Simulation summary

Compound  Case  Theory  Remark  Change in vacuum level on surface modification, aligned to the potential in the slab interior [eV]
structurally rearranged OH-functionalized amorphous Ta2O5 surface following OH-to-Br ligand exchange at 0.8 nm⁻²  surface unit cell of 1.27 nm²  rev-vdW-DF2//r2SCAN+rVV10  one patch of a glass that a learned potential made; the starting surface has a lower form  0.23
Si(111) with each top Si singly capped by OH, 0.9 OH per nm² of which are replaced by F  surface unit cell of 1.15 nm²  HSE06//r2SCAN+rVV10  r2SCAN+rVV10 missed its lab check on level shifts  0.21
diamond(111), with one H on each top C atom, after adsorbing 13.7 H per nm²  surface unit cell of 0.88 nm²  r2SCAN+rVV10  a rebuilt layer, which a real surface needn't reach; this method missed its lab check on level shifts  -0.07
α-quartz SiO2(10-10) with 7.6 vicinal silanols per nm², after adsorbing 3.1 HCl per nm²  surface unit cell of 1.31 nm²  r2SCAN+rVV10  -  0.15
rearranged form of bare monoclinic ZrO2(001), after replacing 8.4 O per nm² by S  surface unit cell of 1.07 nm²  RPBE//r2SCAN+rVV10  a rebuilt layer, which a real surface needn't reach  0.95
initially bare α-Al2O3(1-102), after replacing 0.8 O per nm² by 2 Br each  1.22 nm² cell  HSE06//r2SCAN+rVV10  -  0.92
GaN(10-10), with one OH on each top Ga and one H on each top N, after replacing 4.1 OH per nm² by F  0.99 nm² cell  HSE06//r2SCAN+rVV10  -  1.04
TiO2-terminated tetragonal SrTiO3 (001), bare before modification, with 7.4 O/nm² substituted by 2 F each  surface unit cell of 1.21 nm²  r2SCAN+rVV10  a rebuilt layer, which a real surface needn't reach; the slab may be too thin  -0.02
AlN(0001), with three F for every four top Al atoms, after adsorbing 2.0 HF per nm²  1.00 nm² cell  RPBE//r2SCAN+rVV10  a rebuilt layer, which a real surface needn't reach; the polar slab has an unscreened field  0.10
β-Si3N4(0001) with 6.0 OH and 6.0 NH per nm², after replacing 0.7 OH per nm² by Br  1.50 nm² cell  r2SCAN+rVV10  the starting surface has a lower form  -0.05
initially bare monoclinic WO3(001), after replacing 5.5 O per nm² by S  1.08 nm² cell  RPBE//r2SCAN+rVV10  -  -0.67
originally adsorbate-free (001) facet of anatase TiO2 after an uptake of 10.9 HBr per nm²  surface unit cell of 1.28 nm²  RPBE//r2SCAN+rVV10  a lower structure may exist; a rebuilt layer, which a real surface needn't reach; the starting surface has a lower form  0.92
S-covered 4H-SiC(11-20) (bare starting surface, 3.7 S nm⁻²)  surface unit cell of 1.07 nm²  rev-vdW-DF2//r2SCAN+rVV10  r2SCAN+rVV10 missed its lab check on level shifts  -0.06
Ge(110), with one H on each top Ge atom, after adsorbing 8.8 O per nm²  1.36 nm² cell  RPBE//r2SCAN+rVV10  r2SCAN+rVV10 missed its lab check on level shifts  1.34
initially bare Cu2O(111) surface at HCl coverage of 0.8 nm⁻²  surface unit cell of 1.24 nm²  HSE06//r2SCAN+rVV10  a rebuilt layer, which a real surface needn't reach  0.02
(100) surface of Si0.5Ge0.5, reconstructed p(2×2) with buckled dimers and initially bare, after adsorbing 1.6 O per square nanometre  surface unit cell of 1.23 nm²  HSE06//r2SCAN+rVV10  a rebuilt layer, which a real surface needn't reach; one random arrangement of the alloy; r2SCAN+rVV10 missed its lab check on level shifts  0.19